DFT results

ωB97M-V//ωB97X-D3(BJ) run on gaseous GeF(NH2), name: amidofluorogermanium finished: Ge(4s) character of the hole left by vertical ionisation = 38 %, Ge(4p) character of the hole left by vertical ionisation = 26 %, F(2p) character of the hole left by vertical ionisation = 14 %, N(2p) character of the hole left by vertical ionisation = 13 %, root-mean-square (RMS) radius of the orbital from which the electron is removed in vertical ionization = 1.6 angstrom
ωB97M-V//ωB97X-D3(BJ) run on gaseous GeOCl, name: chlorooxogermanium (remark: spin-contaminated) finished: Ge(4s) character of the hole left by vertical ionisation = 33 %, Cl(3p) character of the hole left by vertical ionisation = 29 %, Ge(4p) character of the hole left by vertical ionisation = 20 %, O(2p) character of the hole left by vertical ionisation = 13 %, root-mean-square (RMS) radius of the orbital from which the electron is removed in vertical ionization = 1.8 angstrom